Within r²SCAN-D4/SMD//B3LYP-D4, the aqueous cleavage of the B-O bond of B(OH)2-OSi(OH)3 (a cluster model of borosilicate glass) by F⁻ with NH4⁺ (3 further explicit waters, etchant at 1 mol/L, its parts already together, associative path) (remark: this method missed its lab check) is found to have a Gibbs energy barrier at 25 °C (largest rise from the reactants or any minimum reached first) of 52.4 kJ/mol and a log10 of the Eyring rate per bond in s⁻¹ (25 °C, 1 mol/L of preassociated etchant) of 3.6.
the splitting of the silicon–hydrogen bond of SiH2(GeH3)–H (a cluster mimicking SiGe) by HF dissolved in water (associative attack at 1 molar etchant, with 3 more water molecules included explicitly) was studied in DLPNO-CCSD(T)/CBS//B3LYP-D4 plus ωB97M-V/SMD solvation (remark: this method missed its lab check), where its Gibbs energy barrier at 25 °C (largest rise from the reactants or any minimum reached first) equals 93.4 kJ/mol and its log10 of the Eyring rate per bond in s⁻¹ (25 °C, 1 mol/L of etchant) equals -3.6.
Within DLPNO-CCSD(T)/CBS//B3LYP-D4 plus ωB97M-V/SMD solvation, the aqueous cleavage of the Si-O bond of Si(OH)3-OH by HF with HCl (associative route in 1 M pre-associated etchant with 3 extra explicit solvent waters) (remark: this method missed its lab check) is found to have a Gibbs energy barrier at 25 °C (largest rise from the reactants or any minimum reached first) of 59.9 kJ/mol and a log10 of the Eyring rate per bond in s⁻¹ (25 °C, 1 mol/L of preassociated etchant) of 2.3.
the aqueous cleavage of the B-O bond of [B(OH)3-OSiH3]⁻ (a cluster model of borosilicate glass) by H3PO4 (dissociative reaction path, 1 M etchant, 3 added explicit waters) was studied in ωB97M-V/SMD//B3LYP-D4 (remark: this method missed its lab check), where its Gibbs energy barrier at 25 °C (largest rise from the reactants or any minimum reached first) equals 35.8 kJ/mol and its log10 of the Eyring rate per bond in s⁻¹ (25 °C, 1 mol/L of etchant) equals 6.5.
Within ωB97M-V/C-PCM//B3LYP-D4, OH⁻-induced splitting of Si(GeH3)F2-GeH3 (SiGe model cluster) at its Si–Ge bond under aqueous conditions (associative attack at 1 molar etchant, with 3 more water molecules included explicitly) (remark: this method missed its lab check; rough, as its top isn't a saddle; ωB97M-V's barriers for Ge and SiGe are far above those from measured etch rates) is found to have a Gibbs energy barrier at 25 °C (largest rise from the reactants or any minimum reached first) of 39.1 kJ/mol and a log10 of the Eyring rate per bond in s⁻¹ (25 °C, 1 mol/L of etchant) of 5.9.
the aqueous cleavage of the Si-O bond of Si(OH)F2-OSiH3 (a cluster model of SiO2) by F⁻ (2 further explicit waters, etchant at 1 mol/L, associative path) was studied in PBE0-D3(BJ)/SMD//B3LYP-D4 (remark: this method missed its lab check), where its Gibbs energy barrier at 25 °C (largest rise from the reactants or any minimum reached first) equals 72.0 kJ/mol and its log10 of the Eyring rate per bond in s⁻¹ (25 °C, 1 mol/L of etchant) equals 0.2.
Within PBE0-D3(BJ)/SMD//B3LYP-D4, the F⁻-facilitated Si–Si hydrolysis step in aqueous silicon etching (cluster model Si(SiH3)F2-SiH3) (with 3 extra explicit water molecules and 1 M etchant, via an associative route other than the lowest route identified) (remark: this method missed its lab check) is found to have a Gibbs energy barrier at 25 °C (largest rise from the reactants or any minimum reached first) of 64.6 kJ/mol.
the aqueous cleavage of the P-O bond of [PH(O)2-OPH(O)2]²⁻ by water (in neat water with 3 additional explicit waters, associative route) was studied in ωB97M-V/SMD//B3LYP-D4 (remark: this method missed its lab check; continuum solvation is poor at so high a charge), where its Gibbs energy barrier at 25 °C (largest rise from the reactants or any minimum reached first) equals 127.8 kJ/mol and its log10 of the Eyring rate per bond in s⁻¹ (25 °C, in pure water) equals -9.6.
Within LC-ωPBE-D3(BJ)/SMD//B3LYP-D4, aqueous-phase scission of the scandium–oxygen bond in Sc(OH)2(H2O)-OSc(OH)2(H2O) (a molecular model for Sc2O3) by H2O2 (whose oxygen–oxygen bond stays intact) (3 additional explicit waters, etchant concentration 1 mol L⁻¹, via initial coordination of the entering ligand to the metal, not the lowest route located) (remark: this method missed its lab check; the metal has fewer neighbors than in many solids, so may react far more easily than its film; the metal may hold too few waters; ωB97M-V's barriers on metals are below measured ones; forms with a further bridge, which can be much lower, were left out) is found to have a Gibbs energy barrier at 25 °C (largest rise from the reactants or any minimum reached first) of 58.3 kJ/mol.
Within DLPNO-CCSD(T)/CBS//B3LYP-D4 plus ωB97M-V/SMD solvation, OH⁻ attack on Si(SiH3)2(OH)-H (a cluster representing silicon) with Si–H cleavage in water (associative attack at 1 molar etchant, with 3 more water molecules included explicitly) (remark: this method missed its lab check) is found to have a Gibbs energy barrier at 25 °C (largest rise from the reactants or any minimum reached first) of 67.4 kJ/mol and a log10 of the Eyring rate per bond in s⁻¹ (25 °C, 1 mol/L of etchant) of 1.0.
Within DLPNO-CCSD(T)/CBS//B3LYP-D4 plus ωB97M-V/SMD solvation, the acid hydrolysis reaction [BF3–F]⁻(aq) + H3O⁺(aq) (B–F cleavage) (with 3 extra water molecules treated explicitly, 1 mol L⁻¹ etchant, direct pathway involving no adduct) (remark: this method missed its lab check) is found to have a Gibbs energy barrier at 25 °C (largest rise from the reactants or any minimum reached first) of 117.6 kJ/mol and a log10 of the Eyring rate per bond in s⁻¹ (25 °C, 1 mol/L of etchant) of -7.8.
the aqueous-phase scission of the Si-C linkage by HF2⁻ in the Si(CH3)3-CH3 cluster representing an organosilicate low-κ dielectric (with 3 extra water molecules treated explicitly, 1 mol L⁻¹ etchant, direct pathway involving no adduct) was studied in ωB97M-V/C-PCM//B3LYP-D4 (remark: this method missed its lab check; B3LYP-D4 and ωB97M-V disagree, so the saddle may be misplaced), where its Gibbs energy barrier at 25 °C (largest rise from the reactants or any minimum reached first) equals 185.1 kJ/mol and its log10 of the Eyring rate per bond in s⁻¹ (25 °C, 1 mol/L of etchant) equals -19.6.